Computed values

1. NiRh3Al5O [P-4m2]: r²SCAN ΔE_f -1.29 eV/atom
2. Ti2BC [Cmcm]: LDA ΔE_f -0.92 eV/atom
3. In7GeCAs7S32 [P1], NM calculation: r²SCAN+rVV10 ΔE_f -0.25 eV/atom
4. ordered Ba0.5Sr0.5O2 [P2_1/m]: r²SCAN+rVV10 ΔE_f -2.12 eV/atom
5. BaBeGeO4 [P6_3]: r²SCAN ΔE_f -2.63 eV/atom
6. Na2ZnSiTe4 [I-42m]: r²SCAN+rVV10 ΔE_f -0.52 eV/atom
7. Cs3PbCl7 [P4/mbm]: r²SCAN+rVV10 ΔE_f -1.76 eV/atom
8. GaP6N11 [Cm]: r²SCAN+rVV10 ΔE_f -0.53 eV/atom
9. NaLaMgTeO6 [P2_1]: r²SCAN ΔE_f -2.42 eV/atom
10. MgGa2SiN4 [Pmn2_1]: r²SCAN+rVV10 ΔE_f -1.06 eV/atom
11. Nb3NiIr4 [I4/mmm]: BEEF-vdW ΔE_f -0.44 eV/atom
12. Sr3PbSe4 [P4/nmm]: r²SCAN+rVV10 ΔE_f -1.96 eV/atom
13. Sc7In2N7 [I4/mmm]: PBEsol ΔE_f -1.74 eV/atom
14. CaSn4Te5 [C2/m]: r²SCAN ΔE_f -0.58 eV/atom
15. Al8CON6 [Pmn2_1]: r²SCAN ΔE_f -1.58 eV/atom
16. CsRh4Ge3 [P4/nmm]: r²SCAN+rVV10 ΔE_f -0.42 eV/atom